Simulation summary

crystal	theory	remark	result
amorphous 36.1Al$_2$O$_3$-39.5HfO$_2$-24.5SiO$_2$ (mol%)	r2SCAN with HSE06's shift	a learned potential made the glass	computed Tauc gap 5.79 eV; refractive index at 633 nm 1.792
amorphous 42.1La$_2$O$_3$-49.6ZrO$_2$-8.3Sc$_2$O$_3$ (mol%)	r2SCAN with HSE06's shift	a learned potential made the glass	computed Tauc gap 5.14 eV; refractive index at 633 nm 2.090
amorphous Hf64Si36 oxide	r2SCAN with HSE06's shift	a learned potential made the glass	computed Tauc gap 5.71 eV; refractive index at 633 nm 1.872
amorphous 61.9HfO$_2$-19Al$_2$O$_3$-19ZrO$_2$ (mol%)	r2SCAN with HSE06's shift	a learned potential made the glass	computed Tauc gap 5.64 eV; refractive index at 633 nm 1.983
amorphous 58.2HfO$_2$-36ZrO$_2$-5.8Ta$_2$O$_5$ (mol%)	r2SCAN with HSE06's shift	a learned potential made the glass	computed Tauc gap 5.15 eV; refractive index at 633 nm 2.126
amorphous Si16Ge9Sb9Se66	r2SCAN with HSE06's shift	a learned potential made the glass; this method failed a lab check: Tauc gap, between like materials	computed Tauc gap 1.99 eV
amorphous 34.4B$_2$O$_3$-23Al$_2$O$_3$-36.1GeO$_2$-6.6P$_2$O$_5$ (mol%)	r2SCAN with HSE06's shift	a learned potential made the glass	computed Tauc gap 5.89 eV; refractive index at 633 nm 1.581
amorphous 52.7Al$_2$O$_3$-35.1SiO$_2$-12.2CaO (mol%)	r2SCAN with HSE06's shift	a learned potential made the glass	computed Tauc gap 5.97 eV; refractive index at 633 nm 1.629
amorphous Sn14As5Se72Te9	r2SCAN with HSE06's shift	a learned potential made the glass; this method failed a lab check: Tauc gap, between like materials	computed Tauc gap 1.19 eV
a-Sb$_{46}$Ge$_{13}$Se$_{41}$	r2SCAN with HSE06's shift	a learned potential made the glass; this method failed a lab check: Tauc gap, between like materials	computed Tauc gap 0.573 eV
amorphous 64Y$_2$O$_3$-36Ta$_2$O$_5$ (mol%)	r2SCAN with HSE06's shift	a learned potential made the glass	computed Tauc gap 5.03 eV; refractive index at 633 nm 2.039
a-Ge$_{36}$Te$_{35}$Se$_{29}$	r2SCAN with HSE06's shift	a learned potential made the glass; this method failed a lab check: Tauc gap, between like materials	computed Tauc gap 0.778 eV
amorphous 59HfO$_2$-28BaO-13GeO$_2$ (mol%)	r2SCAN with HSE06's shift	a learned potential made the glass	computed Tauc gap 5.43 eV; refractive index at 633 nm 1.927
a-Si$_{0.71}$Ca$_{0.29}$O$_{0.785}$N$_{0.617}$	r2SCAN with HSE06's shift	a learned potential made the glass	computed Tauc gap 4.99 eV; refractive index at 633 nm 1.779
amorphous 91.9HfO$_2$-8.1La$_2$O$_3$ (mol%)	r2SCAN with HSE06's shift	a learned potential made the glass	computed Tauc gap 5.55 eV; refractive index at 633 nm 2.076
amorphous 71.5HfO$_2$-21.2La$_2$O$_3$-7.3SiO$_2$ (mol%)	r2SCAN with HSE06's shift	a learned potential made the glass	computed Tauc gap 5.57 eV; refractive index at 633 nm 2.047
amorphous 71.8TiO$_2$-23.7Ta$_2$O$_5$-4.5Lu$_2$O$_3$ (mol%)	r2SCAN with HSE06's shift	a learned potential made the glass	computed Tauc gap 4.20 eV; refractive index at 633 nm 2.255
amorphous 88.3SiO$_2$-11.7K$_2$O (mol%)	r2SCAN with HSE06's shift	a learned potential made the glass	computed Tauc gap 6.50 eV; refractive index at 633 nm 1.478
amorphous 61.8Al$_2$O$_3$-20Y$_2$O$_3$-18.2SiO$_2$ (mol%)	r2SCAN with HSE06's shift	a learned potential made the glass	computed Tauc gap 5.94 eV; refractive index at 633 nm 1.714
amorphous 69.5Ta$_2$O$_5$-20.3MgO-10.2HfO$_2$ (mol%)	r2SCAN with HSE06's shift	a learned potential made the glass	computed Tauc gap 4.74 eV; refractive index at 633 nm 2.034
amorphous Ge27Te40S33	r2SCAN with HSE06's shift	a learned potential made the glass; this method failed a lab check: Tauc gap, between like materials	computed Tauc gap 0.689 eV
amorphous 82.4SiO$_2$-17.6K$_2$O (mol%)	r2SCAN with HSE06's shift	a learned potential made the glass	computed Tauc gap 6.16 eV; refractive index at 633 nm 1.468
amorphous 51.1HfO$_2$-42.6ZrO$_2$-6.4Sc$_2$O$_3$ (mol%)	r2SCAN with HSE06's shift	a learned potential made the glass	computed Tauc gap 5.26 eV; refractive index at 633 nm 2.142
a-Ge$_{25}$Ga$_{12}$Se$_{63}$	r2SCAN with HSE06's shift	a learned potential made the glass; this method failed a lab check: Tauc gap, between like materials	computed Tauc gap 1.50 eV